Computed values

| Crystal | Space group | Case | Method | Remark | Result |
|---|---|---|---|---|---|
| AlFe | Pm-3m, cubic | point defect Hf_Fe, 1 in 16 | optB86b-vdW | doubtful: it includes the strain energy of another functional's geometry | energy of substitution 1.20 eV |
| YFe2CoC | P4/mmm | - | PBEsol | - | net spin moment 0.36 μ_B/atom |
| (010)-oriented Cl6RbV surface | C2/m, monoclinic | 17.2 Å film | r2SCAN | - | surface energy per unit area 0.06 J m-2 |
| (110)-oriented HLiTe surface | Pmc21, orthorhombic | 11.2 Å film | SevenNet-0 (machine-learned potential) | - | surface energy per unit area 0.17 J m-2 |
| (100)-oriented AuHf2Rh2 surface | P4/mbm, tetragonal | 11.0 Å film | HLE17 | - | work function 4.15 eV |
| At3La | Cmcm, orthorhombic | - | rVV10 | - | average volume per atom 42.8 A^3/atom |
| Cd2Pb3S5 | C2/m, monoclinic | point defect v_S⁰ (site 2 of 3), 30-atom cell | PBEsol | - | calculated largest Eg near the Fermi energy 0.339 eV; calculated E_gap (HOMO-LUMO) 0.259 eV |
| CdZnSSe | Pm | (010) surface, 6.0 Å film | r2SCAN | - | E_vac − E_VBM 6.19 eV |